First-principles data

| crystal | symmetry | functional | V/N [Å^3/atom] |
|---|---|---|---|
| Ga2AlBSb4 | P-42m, No. 111 | r2SCAN meta-GGA | 26.1 |